compound	system	theory	remark	E(substitutional N) − E(most stable N state there) [eV]	ΔE(N_i) relative to the most stable N state there [eV]
nitrogen diffusion in the Ir lattice	-	r²SCAN+rVV10	the same calculation in r2SCAN missed its lab check	0.97	0.00
N interface diffusion at the Ru(0001) ∥ TiN(111) CSL interface (Ti termination)	matched at 16:13 surface cells, rotated by 13.9°, TiN strained by 0.3% and 0.3%	GGA-PBEsol	the same calculation in r2SCAN missed its lab check; an idealized interface	2.01	0.00